* alpha-quartz GeO₂, Au interstitial migration, path: the lowest for long-range travel along one line, charge +1: r2SCAN meta-GGA (remark: a rival form or path lies close; not checked against measurements) migration energy Em at ΔV/V0 = -1.5% (hydrostatic) 0.654 eV, migration energy Em at ΔV/V0 = +1.5% (hydrostatic) 0.622 eV, Em at -2% biaxial (001) in-plane strain 0.685 eV, Em at +2% biaxial (001) in-plane strain 0.592 eV, lowest migration barrier over all orientations with uniaxial stress along [100] giving -1% strain 0.630 eV, lowest migration barrier over all orientations with uniaxial stress along [100] giving +1% strain 0.597 eV